1. Zr6CSb (space group R-3): r2SCAN resistivity ρ at 300 K 63.3 uOhm cm
2. YScCTe (space group P-6m2): HISS mean atomic volume 20.1 Å³ per atom
3. ZrTe2S (space group P21/m, No. 11): r²SCAN+D3(BJ) heat of formation -1.03 eV atom⁻¹
4. Li3UO4 (space group I4/mmm, No. 139), under uniaxial strain of +1% in the [100] direction: PBEsol+SOC highest spin magnetic moment among all atomic sites 0.890 μB, maximum absolute m_orb over all atomic sites 1.176 μB
5. AuAlSeS (space group P2, No. 3): HSE06 highest Γ-point phonon frequency of the simulation cell 427.2 1/cm, mixing enthalpy with respect to P2/c AuAlS2 and P2/c AuAlSe2 9.011 meV/atom
6. KAlSi (space group P63/mmc, No. 194): PBEsol elastic modulus C13 5.63 GPa, elastic modulus C33 40.74 GPa, elastic modulus C44 13.18 GPa, Poisson's ratio from the Hill-averaged bulk and shear moduli 0.215, longitudinal acoustic velocity (polycrystalline average) 5.966 km/s, isotropic aggregate VS 3.594 km/s
7. ReWSe3Te (space group P3m1, No. 156): rVV10 D(E) averaged from about 0.2 eV below to about 0.2 eV above EF 0.496 states/eV per atom, arithmetic mean of the Voigt and Reuss shear moduli 26.69 GPa, E_VRH 66.96 GPa, elastic modulus C11 126.1 GPa, elastic modulus C12 21.46 GPa, elastic modulus C13 22.55 GPa
8. SrIBr (space group Pnma, No. 62): r2SCAN static dielectric constant ε0 11.0
9. CaZrO3 (space group R3c, No. 161): SG4 hole effective mass (harmonic mean over directions) 2.116 m_e
10. Zr3In2Ga (space group P4/mmm, No. 123): AM05 heat of formation -0.46 eV atom⁻¹
11. In2Ga2AsP3 (space group R3m, No. 160), under 0.5 GPa: SevenNet-0 (machine-learned potential) mean atomic volume 24.1 Å³ per atom
12. AuSiAs (space group R3m, No. 160): PBEsol+D3 heat of formation 0.00 eV atom⁻¹
13. KNO3 (space group R3m, No. 160), -0.5% (10-10) biaxial strain: HSE06@PBE calculated lowest direct band-gap energy E_dir 5.162 eV
14. wurtzite BeO (space group P63mc), -1.5% uniaxial strain along [0001]: HSE06+BSE ground-state direct-exciton binding energy 0.660 eV, photon energy of the first optically allowed exciton resonance 8.922 eV, refractive index n at 589 nm with electron-hole interaction 1.790; vs experiment: unstrained BeO (hexagonal, P63mc): refractive index = 1.72 (at 589 nm); unstrained BeO (wurtzite, P63mc): exciton binding energy = 175 meV
15. ZrTi2CuCd2 (space group I4/mmm), on the lattice of ZrTi2CuIn2: r2SCAN net magnetic moment μ 0.50 μB per atom
16. Sn2Si2CGe3 (space group Amm2, No. 38): r2SCAN min. optical phonon freq. at Γ (imag. as negative) 50.37 1/cm